Computed values

Within r²SCAN+rVV10, RbLiReCl6 (P-31c, no. 163) is found to have a Re–Cl nearest-neighbor distance of 2.36 angstrom, a Li–Cl nearest-neighbor distance of 2.53 angstrom and a Rb–Cl nearest-neighbor distance of 3.23 angstrom. Ba8RhPd5 (I-4, no. 82) was studied in DFT-r2SCAN, where its Ba–Rh nearest-neighbor distance equals 3.07 angstrom and its Ba–Pd nearest-neighbor distance equals 3.15 angstrom. CaMg2Zn (Cmcm, no. 63) was studied in DFT-r2SCAN, where its Mg–Zn nearest-neighbor distance equals 2.81 angstrom and its Ca–Zn nearest-neighbor distance equals 3.14 angstrom. Within r²SCAN+rVV10, RbAc2AlS5 (I4/mcm, no. 140) is found to have an Al–S nearest-neighbor distance of 2.23 angstrom, an Ac–S nearest-neighbor distance of 2.95 angstrom and a Rb–S nearest-neighbor distance of 3.40 angstrom. Within DFT-r2SCAN, MgPd3Au2 (Cmmm, no. 65) is found to have a Mg–Pd nearest-neighbor distance of 2.71 angstrom and a Pd–Au nearest-neighbor distance of 2.75 angstrom. Pt4Cu (I4/m) was studied in DFT-r2SCAN, where its shortest Pt–Pt distance equals 2.70 angstrom and its Pt–Cu nearest-neighbor distance equals 2.71 angstrom. TiMo6 (R-3m, no. 166) was studied in DFT-r2SCAN, where its shortest Mo–Mo distance equals 2.68 angstrom and its Ti–Mo nearest-neighbor distance equals 2.73 angstrom. LaMg14Ni (Amm2, no. 38) was studied in DFT-r2SCAN, where its Mg–Ni nearest-neighbor distance equals 2.71 angstrom, its shortest Mg–Mg distance equals 2.89 angstrom and its La–Ni nearest-neighbor distance equals 3.10 angstrom. Y2Rh2Zn15 (R-3m, no. 166) was studied in DFT-r2SCAN, where its shortest Zn–Zn distance equals 2.51 angstrom, its Rh–Zn nearest-neighbor distance equals 2.67 angstrom and its Y–Rh nearest-neighbor distance equals 2.86 angstrom. Cs5AsP4Se12 (P42/m) was studied in r²SCAN+rVV10, where its P–Se nearest-neighbor distance equals 2.13 angstrom, its As–Se nearest-neighbor distance equals 2.68 angstrom and its Cs–Se nearest-neighbor distance equals 3.62 angstrom. Within DFT-r2SCAN, La5GdN6 (P1, no. 1) is found to have a Gd–N nearest-neighbor distance of 2.35 angstrom and a La–N nearest-neighbor distance of 2.47 angstrom. K2NpBr2Cl4 (I4/mmm, no. 139) was studied in r²SCAN+U, where its Np–Cl nearest-neighbor distance equals 2.59 angstrom, its Np–Br nearest-neighbor distance equals 2.78 angstrom and its K–Br nearest-neighbor distance equals 3.66 angstrom. Co5RuTe12 (C2/m, no. 12) was studied in r²SCAN+rVV10, where its Co–Te nearest-neighbor distance equals 2.53 angstrom and its Ru–Te nearest-neighbor distance equals 2.62 angstrom. Within DFT-r2SCAN, SrPd4CuIn2 (R-3m) is found to have a Pd–Cu nearest-neighbor distance of 2.50 angstrom, a Pd–In nearest-neighbor distance of 2.68 angstrom and a Sr–Pd nearest-neighbor distance of 3.25 angstrom. Within DFT-r2SCAN, Ce2O2Se (P-3m1, no. 164) is found to have a Ce–O nearest-neighbor distance of 2.38 angstrom and a Ce–Se nearest-neighbor distance of 3.10 angstrom. Within DFT-r2SCAN, BiNbO4 (C2/c, no. 15) is found to have a Nb–O nearest-neighbor distance of 1.91 angstrom and a Bi–O nearest-neighbor distance of 2.31 angstrom. Y2Cu2GeSi (P-6m2, no. 187) was studied in DFT-r2SCAN, where its Cu–Ge nearest-neighbor distance equals 2.39 angstrom, its Cu–Si nearest-neighbor distance equals 2.39 angstrom and its Y–Cu nearest-neighbor distance equals 3.05 angstrom. Within r²SCAN+rVV10, Rb2Y2HfS6 (C2/m, no. 12) is found to have a Hf–S nearest-neighbor distance of 2.57 angstrom, an Y–S nearest-neighbor distance of 2.73 angstrom and a Rb–S nearest-neighbor distance of 3.28 angstrom. Within DFT-r2SCAN, HfZrC (C2/m, no. 12) is found to have a Hf–C nearest-neighbor distance of 2.28 angstrom and a Zr–C nearest-neighbor distance of 2.29 angstrom. Within DFT-r2SCAN, Cs2AgSc3F12 (R-3m, no. 166) is found to have a Sc–F nearest-neighbor distance of 1.97 angstrom, an Ag–F nearest-neighbor distance of 2.49 angstrom and a Cs–F nearest-neighbor distance of 2.99 angstrom. Within DFT-r2SCAN, BaRu2B2 (I4/mmm) is found to have a Ru–B nearest-neighbor distance of 2.09 angstrom and a Ba–B nearest-neighbor distance of 3.33 angstrom. Within DFT-r2SCAN, Ba2AgIn3Ga4 (P-4m2, no. 115) is found to have an In–Ga nearest-neighbor distance of 2.76 angstrom, an Ag–Ga nearest-neighbor distance of 2.77 angstrom and a Ba–In nearest-neighbor distance of 3.60 angstrom. Within DFT-r2SCAN, Sr2Pd3GaSi4 (P-4m2, no. 115) is found to have a Pd–Si nearest-neighbor distance of 2.46 angstrom, a Ga–Si nearest-neighbor distance of 2.56 angstrom and a Sr–Si nearest-neighbor distance of 3.23 angstrom. TlNiPuCl6 (P-31c, no. 163) was studied in r²SCAN+U, where its Ni–Cl nearest-neighbor distance equals 2.44 angstrom, its Pu–Cl nearest-neighbor distance equals 2.74 angstrom and its Tl–Cl nearest-neighbor distance equals 3.21 angstrom. C3H9Cl3N2Si (P2_1/c, no. 14) was studied in r²SCAN+rVV10, where its H–C nearest-neighbor distance equals 1.09 angstrom, its shortest N–N distance equals 1.43 angstrom, its N–Si nearest-neighbor distance equals 1.67 angstrom and its Si–Cl nearest-neighbor distance equals 2.04 angstrom. RbDyMo2O8 (P-3m1, no. 164) was studied in DFT-r2SCAN, where its Mo–O nearest-neighbor distance equals 1.72 angstrom, its Dy–O nearest-neighbor distance equals 2.24 angstrom and its Rb–O nearest-neighbor distance equals 3.03 angstrom. Ca2Ag3Zn4In (P-4m2, no. 115) was studied in DFT-r2SCAN, where its Ag–Zn nearest-neighbor distance equals 2.53 angstrom, its Zn–In nearest-neighbor distance equals 2.72 angstrom and its Ca–Zn nearest-neighbor distance equals 3.22 angstrom. In3Ga (Pmmn) was studied in DFT-r2SCAN, where its In–Ga nearest-neighbor distance equals 2.95 angstrom. Cu3Zn5 (Cmmm, no. 65) was studied in DFT-r2SCAN, where its Cu–Zn nearest-neighbor distance equals 2.51 angstrom and its shortest Zn–Zn distance equals 2.55 angstrom. V3AuN (Pm-3m, no. 221) was studied in DFT-r2SCAN, where its V–N nearest-neighbor distance equals 2.00 angstrom and its V–Au nearest-neighbor distance equals 2.82 angstrom. Cs2CaVBr6 (R-3m, no. 166) was studied in r²SCAN+U+rVV10, where its V–Br nearest-neighbor distance equals 2.63 angstrom, its Ca–Br nearest-neighbor distance equals 2.81 angstrom and its Cs–Br nearest-neighbor distance equals 3.85 angstrom. Within DFT-r2SCAN, RhPd2Pt (P6_3/mmc, no. 194) is found to have a Rh–Pd nearest-neighbor distance of 2.72 angstrom and a shortest Pt–Pt distance of 2.74 angstrom.